Ge4SeS3 in P-1, Bi on S's site, an ordered alloy, on the 2i site with 3 Ge neighbours at a mean 2.43 Å, in the growth that favours it most, with chemical potentials relative to the elements of -0.37 eV for Bi and -0.6 eV for S
functional: r²SCAN+rVV10 with HSE06 band edges
remark: not checked against measurements
defect formation energy at the valence band maximum (q = +3): 2.44 eV
defect formation energy at the valence band maximum (q = 0): 2.02 eV
defect formation energy at the valence band maximum (q = -1): 2.55 eV
formation energy (EF = Eg/2): 1.74 eV

zinc blende ZnSe, Gd on the Zn site (Gd_Zn), μ_Gd = 0 eV and μ_Zn = 0 eV, referenced to the elements
functional: r²SCAN with HSE06 band edges + a hydrogenic model with r²SCAN's band mass
remark: the guest's 4f shell is frozen; not checked against measurements
defect formation energy at the valence band maximum (q = 0): -0.58 eV

α-Si₃N₄, Gd on the Si site (Gd_Si), substitutional on Wyckoff site 6c, surrounded by 4 nitrogen atoms at a mean 1.74 Å, atoms taken from and returned to the pure elements
functional: hybrid DFT (HSE06)
remark: the guest's 4f shell is frozen; not checked against measurements
defect formation energy at the valence band maximum (q = -3): 16.50 eV

3R-MoS2 in R3m, Ce on Mo's site, in the growth that favours it most, with chemical potentials relative to the elements of -6.04 eV for Ce and -2.77 eV for Mo
functional: r²SCAN+rVV10 with HSE06 band edges
remark: not checked against measurements
defect formation energy at the valence band maximum (q = -1): 4.50 eV
defect formation energy at the valence band maximum (q = -2): 5.02 eV
defect formation energy at the valence band maximum (q = -3): 6.81 eV
formation energy (EF = Eg/2): 3.60 eV

BiSbTe3 in P2/m, interstitial F, an ordered alloy, in the growth that favours it most, with chemical potentials relative to the elements of -3.34 eV for F
functional: r²SCAN+rVV10 with HSE06 band edges
remark: an unsure finite-size correction; a lower state may be missing; not checked against measurements
defect formation energy at the valence band maximum (q = +1): 1.24 eV
defect formation energy at the valence band maximum (q = -1): 1.26 eV
formation energy (EF = Eg/2): 0.96 eV

CdMg₃Te₄ in P4̄3m, #215, Mo on the Cd site (Mo_Cd), ordered alloy, under the most favorable growth conditions for the defect, Δμ_Mo = -0.03 eV and Δμ_Cd = -0.54 eV relative to the elemental phases
functional: r²SCAN+rVV10 with HSE06 band edges
remark: an unsure finite-size correction; not checked against measurements
defect formation energy at the valence band maximum (q = +3): 1.43 eV

Aurivillius-phase Ta₂Bi₂SrO₉ in Cmc2₁, #36, N interstitial (Nᵢ), at the chemical-potential limit giving the lowest formation energy, Δμ(N) = -1.03 eV (elemental reference)
functional: r²SCAN with HSE06 band edges
remark: a lower state may be missing; an unsure finite-size correction; not checked against measurements
defect formation energy at the valence band maximum (q = +5): -4.92 eV

ZnMgSe₂ in P4̄m2, #115, Mn on the Zn site (Mn_Zn), ordered alloy, under the most favorable growth conditions for the defect, Δμ_Mn = -1.79 eV and Δμ_Zn = -1.46 eV relative to the elemental phases
functional: r²SCAN+rVV10 with HSE06 band edges
remark: not checked against measurements
defect formation energy at the valence band maximum (q = 0): 0.05 eV
formation energy (EF = Eg/2): 0.05 eV

2H-WS2 in P63/mmc, Au on W's site, with the pure elements as reservoirs
functional: hybrid DFT (HSE06)
remark: a hybrid suits this metal reservoir poorly; not checked against measurements
defect formation energy at the valence band maximum (q = +1): 7.35 eV

cubic BAs in F-43m, Ag on B's site, in the growth that favours it most, with chemical potentials relative to the elements of 0 eV for Ag and -0.24 eV for B
functional: r²SCAN with HSE06 band edges
remark: not checked against measurements
defect formation energy at the valence band maximum (q = 0): 3.96 eV
defect formation energy at the valence band maximum (q = -1): 4.91 eV
defect formation energy at the valence band maximum (q = -2): 6.46 eV
formation energy (EF = Eg/2): 3.96 eV

zinc blende GaAs in F4̄3m, #216, Sn on the As site (Sn_As), using elemental reference phases for the atomic chemical potentials
functional: hybrid DFT (HSE06)
remark: not checked against measurements
defect formation energy at the valence band maximum (q = 0): 2.22 eV
defect formation energy at the valence band maximum (q = -1): 2.53 eV